First-principles data

At the LAK on r²SCAN geometries level, a Zn atom (bonded to 4 O; 3.47 Å from the defect) at an O vacancy holding one H (charge -1; as H on metal; the missing O was bonded to 1 In, 1 Ga and 1 Zn; nearest metals In at 1.5 Å, Ga at 1.7 Å, Zn at 1.9 Å, Zn at 3.4 Å and Zn at 3.4 Å) in low-density amorphous structure of InGaZnO4 at 5.24 grams per cubic centimetre (remark: such values missed their lab check; a learned potential made the glass; metals trap two of the electrons, and in HSE06 such forms are almost never as stable as charge +1) shows a ⁶⁷Zn quadrupolar coupling constant C_Q of 20.6 MHz.
At the LAK on r²SCAN geometries level, a Zn atom (bonded to 4 O; 3.73 Å from the defect) at an O vacancy holding one H (charge -1; as H on metal; the missing O was bonded to 3 In; nearest metals In at 2.0 Å, In at 2.0 Å, In at 2.2 Å, In at 3.3 Å and In at 3.8 Å) in amorphous InZnO_x (In/Zn = 2/1) (remark: such values missed their lab check; a learned potential made the glass; the structure isn't a minimum in HSE06; it may ionize in a larger cell; metals trap two of the electrons, and in HSE06 such forms are almost never as stable as charge +1; includes a lasting rearrangement of the glass) shows a ⁶⁷Zn quadrupolar coupling constant C_Q of 28.3 MHz.
At the DFT-r2SCAN level, a Zn atom (bonded to 4 O at 1.97 to 2.06 Å) in amorphous InZnO_x (In/Zn = 1/3) (no defects, quench #3) (remark: such values missed their lab check; a learned potential made the glass; the sign means little, as η is near 1) shows a ⁶⁷Zn quadrupolar coupling constant C_Q of 18.6 MHz and a quadrupolar asymmetry of 0.91.
At the LAK on r²SCAN geometries level, a Zn atom (bonded to 4 O at 1.86 to 2.03 Å) in a-InGaZnO (In:Ga:Zn = 1:1:4) (no defects, quench #2) (remark: such values missed their lab check; a learned potential made the glass) shows a ⁶⁷Zn quadrupolar coupling constant C_Q of -22.6 MHz.